Computed values

| crystal | symmetry | functional | result |
|---|---|---|---|
| Na2InO2F | No. 194 | DFT (r2SCAN) | shear modulus 51.1 GPa; Young's modulus 128 GPa |
| MoReB | No. 69 | DFT-PBEsol | resistivity at 300 K of a square wire 8 nm wide 18.2 μΩ cm |
| Ir3ZnAl2 | No. 123 | r2SCAN, intrinsic part, bands filled at 300 K | spin Hall conductivity in r2SCAN 97 ħ/e S/cm; spin Hall conductivity in r2SCAN with the spin along its own flow 32 ħ/e S/cm |
| Mg5TaO3N3 | No. 1 | DFT (r2SCAN) | magnetic moment 0.0 μB per atom |
| CaCd(SeCN)4 | No. 2 | DFT (r2SCAN) | formation energy -0.1 eV per atom |
| Bi2TeS2 | No. 160 | HSE06+D3 | computed band gap 1.1 eV |
| Hg2WO4 (mercury(I) tungstate) | No. 13 | the Wannier-Mott model (on r2SCAN's masses and permittivity) | radius of the exciton by the Wannier-Mott model 6.0 Å; binding energy of the exciton by the Wannier-Mott model 0.274 eV |
| MgBr2 (magnesium dibromide) | No. 164 | optB86b-vdW | magnetic moment 0.0 μB per atom |